compound  space group  case  theory  remark  net spin moment of the cell [μB]  largest spin moment on one atom [μB]
monoclinic ordered Ge1.5Si1.5N4  Pm, No. 6  Al dopant on a Ge site (site 3 of 3), 1 in 6  WC  doubtful: the moment doesn't fit the electron count, so bands are partly filled on this k-mesh  0.746  0.217